Calculated properties

| crystal | symmetry | theory | remark | result |
|---|---|---|---|---|
| GaAsSe | Pbam | DFT-HSE06 | - | theoretical direct gap Eg^dir 1.96 eV |
| Pr6GeN4 | Cmcm | DFT-r2SCAN | 4f moments left out; the magnetic order is undecided | highest magnetic moment on any atom 0.12 μ_B; saturation magnetisation μ_0M_s 0.05 T; magnitude of the spin polarization at the Fermi level 16 % |